Computed values

r2SCAN+rVV10 predicts that Zr(B) in hexagonal boron nitride has a shortest Zr–N separation, defect charge +1 of 1.96 angstrom, a displacement of Zr from the lattice site in charge state +1 of 1.07 angstrom, a shortest Zr–N separation, defect charge 0 of 2.00 angstrom, a displacement of Zr from the lattice site in charge state 0 of 1.19 angstrom, a shortest Zr–N separation, defect charge -1 of 2.04 angstrom and a displacement of Zr from the lattice site in charge state -1 of 1.24 angstrom.

HSE06 gives Zr on Al's site in wurtzite AlN in P63mc a shortest Zr–N separation, defect charge 0 of 2.04 angstrom, a displacement of Zr from the lattice site in charge state 0 of 0.23 angstrom, a shortest Zr–N separation, defect charge -1 of 2.13 angstrom and a displacement of Zr from the lattice site in charge state -1 of 0.36 angstrom.

DD-RSH-CAM gives Zr(Al) in yttrium aluminum nitride (YAl3N4) in Cm (atomically ordered alloy, substitution at the 2a Wyckoff site, 4 neighbouring N atoms, average site–N distance 1.95 Å) a shortest Zr–N separation, defect charge +1 of 2.01 angstrom, a displacement of Zr from the lattice site in charge state +1 of 0.17 angstrom, a shortest Zr–N separation, defect charge 0 of 2.08 angstrom and a displacement of Zr from the lattice site in charge state 0 of 0.21 angstrom.